| Crystal | System | Theory | Remark | ε(+2/0) − E_VBM, 4H-SiC [eV] |
|---|---|---|---|---|
| a C vacancy near the interface of nitrided SiO2 on the polar faces of 4H-SiC | 0.8 Å into the 4H-SiC from interface 2, the C face, (000-1), of 4H-SiC against nitrided SiO2, at a site bonded to 1 O + 3 Si | HISS | one site in one model; the defect moves or rebonds away from this site; the same calculation in HSE06 missed its lab check | 1.17 |